r²SCAN gives ordered BaZr0.5Ti0.5O3 (Fm-3m, no. 225) an electron band mass of 0.76 m_0. r²SCAN gives NiMnSe2 (P-3m1) an electron band mass of 0.56 m_0.